First-principles data

Formula  Theory  Remark  Log10 of an upper bound on the reaction probability per collision (100 °C, high-pressure limit)  Log10 of an upper bound on the reaction probability per collision (200 °C, high-pressure limit)  Log10 of an upper bound on the reaction probability per collision (300 °C, high-pressure limit)  Log10 of an upper bound on the reaction probability per collision (400 °C, high-pressure limit)
gas-phase ligand-exchange reaction CuCl + Ga(CH3)3 → Cu(CH3) + Ga(CH3)2Cl  collision-limit rate theory on ωB97M-V//ωB97X-D3(BJ)  not checked against measurements; no saddle was found, and the real rate may be far lower; the pair may be trapped as a complex  -0.1  -0.1  -0.1  -0.1